DFT results

compound; symmetry; case; theory; remark; maximum zone-center phonon frequency (no LO-TO splitting) [1/cm]
AuAg2Na3F6; C2/m; +0.8% biaxial strain parallel to (001); r²SCAN; without LO-TO splitting; 516